Calculated properties

DFT-r2SCAN gives LiCuO2 (#12) an atomic volume of 9.3 Å³ per atom.
DFT-r2SCAN predicts that LiTiSi2O6 pyroxene (remark: the magnetic order is undecided) has a max. atomic moment of 0.68 Bohr magnetons and a net magnetization of 0.11 T.
DFT-r2SCAN predicts that FeNi5Al2 (#123) has a calculated electronic band gap of 0.00 eV.
the study of a defect in HSE06 (with r2SCAN+rVV10's lattice and size correction) predicts that F substituting for S (FS) in beta-GeS2 has an EC − ED (HSE06) of 1.47 eV, a HSE06 acceptor ionisation energy of the defect, measured from the top of the valence band of 2.08 eV and a depth of the deepest CTL from the closest band edge (HSE06 hybrid functional) of 1.47 eV.